crystal; symmetry; functional; DOS near EF (about ±0.2 eV) [states/eV per atom]; average Fermi velocity [10⁵ m/s]; ΔE (vs. Fm3̄m phase) [meV per atom]
ZrGe; P6₃/mmc; OFR2; 0.348; 4.694; 177.6